Within r²SCAN+U, Li9Fe3O2F14 (space group P-1) is found to have a volume of 10 Å³/atom.
Within r²SCAN, Sc6IrIn5 (space group Immm) is found to have an electrons per atom (filled shells, In 5p) of 2.5 and a band centre from the Fermi level (filled shells, In 5p) of -2.64 eV.
Within r²SCAN+rVV10, NaTl3Be2Cl8 (space group P-3m1) is found to have a quadrupole coupling size (Be) of 0.237 MHz and a highest NQR line (Be) of 0.119 MHz.
Within r²SCAN+U shifted to the HSE06 gap, Li4TiMoO6 (space group C2) is found to have a refractive index at long wavelengths of 2.16, an electronic permittivity of 4.64, a refractive index at 589 nm of 2.29, a birefringence at long wavelengths of 0.193, a birefringence at 589 nm of 0.290 and an onset of direct absorption at 1 per μm of 2.08 eV.
MgPt2In (space group Pmm2) was studied in r²SCAN, where its colour CIELAB (L*) equals 82, its colour CIELAB (a*) equals -2, its colour CIELAB (b*) equals 7 and its colour CIELAB (C*) equals 7.
BaNi2Sn2 (space group C2/m) was studied in r²SCAN, where its electrons per atom (filled shells, Ba 5p) equals 6.0, its band centre from the Fermi level (filled shells, Ba 5p) equals -13.68 eV, its electrons per atom (filled shells, Ni 3d) equals 9.0, its band centre from the Fermi level (filled shells, Ni 3d) equals -1.67 eV, its electrons per atom (filled shells, Sn 5s) equals 1.6 and its band centre from the Fermi level (filled shells, Sn 5s) equals -7.46 eV.
Within r²SCAN, SrMgPt2Zn2 (space group P-3m1) is found to have an absorption of a small sphere in water (400 to 700 nm) of 21 μm²/μm³ and an absorption of a small sphere in water (700 to 1350 nm) of 5.6 μm²/μm³.
Within r²SCAN, MgScSe2 (space group P-3m1) is found to have a shear modulus of 45.2 GPa, a Young's modulus of 113 GPa, a Poisson ratio of 0.25, a density of 4.61 g/cm³, a hydrostatic bulk modulus of 75.7 GPa and a universal anisotropy index of 0.32.